monoclinic BAl2N3 (Cc), +1% biaxial strain in the (100) plane / DFT-HSE06 / theoretical smallest direct gap 4.545 eV
orthorhombic B4P2AsSb (Amm2) / HSE12 / theoretical smallest direct gap 1.639 eV